First-principles data

Within HSE, Au2CuSbSe4 [I-42m] is found to have a computed Eg of 0.00 eV.

Cd3PbS3Te [P3m1] was studied in GGA-PBEsol, where its formation energy per atom equals -0.45 eV atom⁻¹.

Al2CO [R-3m] (under 6 GPa) was studied in B3PW91, where its computed smallest direct gap equals 2.317 eV.

Zr2SSeTe2 [P3m1] was studied in rVV10, where its elastic stiffness coefficient c33 equals 41.85 GPa, its elastic stiffness coefficient c44 equals 11.06 GPa and its VRH Poisson's ratio equals 0.251.

intermetallic TaV3Ga4 [Cm] was studied in r²SCAN, where its mass per unit volume equals 8.765 g/cm3, its mean NN distance equals 2.552 Å, its lattice parameter a equals 5.461 Å, its b equals 8.766 Å, its unit-cell edge length c equals 5.357 Å and its ∠(a, c) of the conventional cell equals 115.2 deg.

Within r2SCAN+D3(BJ), Ca2VAsO7 [Cm] (+1% uniaxial strain along [100]) is found to have a computed Eg of 3.97 eV.

intermetallic CdVPd2 [P4/mmm] was studied in r²SCAN, where its mass per unit volume equals 10.16 g/cm3, its mean NN distance equals 2.705 Å, its lattice parameter a equals 2.813 Å, its unit-cell edge length c equals 7.765 Å and its mean distance d_avg of the 12 nearest atoms from the Cd site equals 2.867 Å.

In4GaAs2Bi3 [R3m] was studied in r²SCAN (remark: doubtful; metallic, and in good metals electrons carry most of the heat; the lattice part leaves out scattering by electrons, so may be too high), where its mean phonon thermal conductivity κph at a temperature of 300 K equals 3.195 W/(m K), its c-axis κ_lat at 300 K equals 1.945 W/(m K) and its κl,avg (300 K, no isotope scattering) equals 3.200 W/(m K).

Within r²SCAN, IrPS [P213] (+1.2% uniaxial strain along [001]) is found to have a strain energy per atom of 2.899 meV per atom and a uniaxial normal stress (compression negative) of 5.044 GPa.

Within LDA, Y2LuAlO6 (yttrium lutetium aluminum oxide) [R-3] (remark: doubtful: it includes the strain energy of another functional's geometry) is found to have a formation energy per atom of -3.76 eV atom⁻¹.

Within PET-OMat-S (machine-learned potential), ordered Sc0.75Al0.25N [Pm-3m] is found to have a volume of 10.9 Å3/atom.

Within GAM, Ca2ZnO2ClBr [I4mm] is found to have an average electron effective mass of 0.34 m0.

intermetallic NiCoGa2 [P4/mmm] was studied in GGA-PBEsol (remark: without LO-TO splitting), where its maximum zone-center phonon frequency (no LO-TO splitting) equals 243 cm⁻¹.

intermetallic NbRu2Mo3 [Amm2] was studied in PET-OMAD-S (machine-learned potential), where its volume equals 15.1 Å3/atom.

CdInGaTe4 [I-4] was studied in GGA-PBEsol, where its formation energy per atom equals -0.33 eV atom⁻¹.

intermetallic CaMgZn2Cd [I-4m2] was studied in GGA-PBEsol, where its density of electronic states g(E) within roughly 0.2 eV on either side of the Fermi level equals 0.503 states/eV per atom, its elastic stiffness coefficient c11 equals 41.14 GPa, its elastic stiffness coefficient c12 equals 57.41 GPa, its elastic stiffness coefficient c13 equals 44.15 GPa, its elastic stiffness coefficient c33 equals 78.64 GPa and its elastic stiffness coefficient c44 equals 27.28 GPa.

MgZn2WAs4 (magnesium zinc tungsten arsenide) [I-42m] was studied in r2SCAN+SOC, where its density of electronic states g(E) within roughly 0.2 eV on either side of the Fermi level equals 0.072 states/eV per atom.

Within r²SCAN, AlPS4 [I-4] (+0.5% biaxial strain in the (001) plane) is found to have an out-of-plane strain ε⊥ for the (001) orientation of -0.523 %.

Measurements on Nb2Pt (P42/mnm) at ambient pressure find a band gap of 0 eV (a metal, no gap). intermetallic Nb2Pt [I4/mcm] (under 12 GPa) was studied in HSE, where its computed Eg equals 0.00 eV.

Within revTPSS, intermetallic ScTa5 [Cmmm] is found to have a density of electronic states g(E) within roughly 0.2 eV on either side of the Fermi level of 1.465 states/eV per atom.

Within PET-OMat-S (machine-learned potential), SrHfNb2O8 [P-3m1] is found to have a shear modulus (VRH average) of 24.92 GPa, a Young's modulus E in the Hill approximation of 66.76 GPa, an elastic stiffness coefficient c11 of 121.3 GPa, an elastic stiffness coefficient c12 of 75.58 GPa, an elastic stiffness coefficient c13 of 36.87 GPa and an elastic stiffness coefficient c33 of 98.26 GPa.

HgF2 (mercury fluoride) [P3m1] was studied in HSE, where its computed smallest direct gap equals 2.389 eV.

Within PET-OMat-S (machine-learned potential), Ge3S2BrCl [Cm] is found to have a softest optical mode frequency at q = 0 (negative if unstable) of 53.41 cm⁻¹.

Within PBE0, PbGeO4 [I41md] (on the lattice of SnGeO4) is found to have a computed Eg of 3.10 eV.